Computed values

## 2H-MoS2 [P6_3/mmc], W-F pair (WMo–FS)
r2SCAN meta-GGA results
minimum energy found with respect to the nearest pair for charge +1 and defect–defect distance 3.98 Å: -0.07 eV
minimum energy found with respect to the nearest pair for charge +1 and defect–defect distance 4.61 Å: -0.06 eV
minimum energy found with respect to the nearest pair for charge +1 and defect–defect distance 5.08 Å: -0.05 eV

## CuGa3As2Te2 [P-4m2], Cu vacancy (VCu), in the growth limit that most favours this defect
r2SCAN+rVV10 with HSE06 band edges results
defect formation energy ΔHD,q (q = 0, EF = EV): 0.21 eV
defect formation energy ΔHD,q (q = -1, EF = EV): 0.24 eV

## SiAs2 [Pbam]
r2SCAN+rVV10 results
exfoliation energy (E_exf): 19.6 meV/Å^2
exfoliation energy E_exf: 61 meV atom⁻¹
single-layer ionization energy (IE): 5.55 eV
monolayer electron affinity: 3.83 eV

## CuCo(PO4)2 [P2_1/m]
r2SCAN meta-GGA results
distance to the convex hull: 68 meV atom⁻¹
E_coh: 4.88 eV atom⁻¹
ρ: 3.65 g cm⁻³

## In3GaO6 [Ia-3], (110) face, outermost layer InO2, subsurface O, from the bulk band edges
r2SCAN meta-GGA results
EA: 4.96 eV

## Ti2Ni2GaSb [I-42d], Se atom occupying a Sb lattice site (SeSb)
HSE06 hybrid DFT results
remark: further charges may be stable
(+/0) donor level above the valence band: 0.70 eV
(+/0) donor level below the conduction band: 0.01 eV

## NaLa2OsO6 [P2_1/c], (010) face, outermost layer O, subsurface O, from the bulk band edges
r2SCAN meta-GGA results
IP: 4.70 eV

## SrAl2SiO3N2 [P212121], (011) surface, ending in O over SrO
r2SCAN meta-GGA results
theoretical band gap energy at the crystal face: 3.07 eV

## La6WO12 [R-3], La vacancy (VLa)
r2SCAN with HSE06 band edges results
zero-phonon line for electron capture in charge state -2: 2.53 eV
reorganisation energy λ for electron capture by a centre of charge -2: 0.95 eV
mean energy of the phonons coupled to electron capture by a center of charge -2: 42 meV
lower bound to the Huang-Rhys S factor for electron capture at a centre in charge state -2: 22.6
classical ΔEb for nonradiative electron capture at charge -2: 0.67 eV
Eem (radiative e⁻ capture, initial charge -2): 1.59 eV

## ZnGa2Se4 [P-42m], Zn-on-Ga antisite (ZnGa)
r2SCAN with HSE06 band edges results
remark: further charges may be stable
number of unpaired electrons per defect of charge 0: 1
number of unpaired electrons per defect of charge -1: 0.00

## monoclinic ZrO2, H-Ta pair (H_i–Ta_Zr)
PBE0 results
(2+/0) transition level above the valence band: 4.10 eV
(0/-) acceptor level above the valence band: 5.29 eV

## RhTiTe4 [C2/m]
r2SCAN+rVV10 results
exfoliation energy (E_exf): 22.0 meV/Å^2
exfoliation energy E_exf: 86 meV atom⁻¹
N(EF) of the monolayer: 0.39 per eV per atom
monolayer work function: 4.93 eV
layer height h from lowest to highest nucleus: 3.47 Å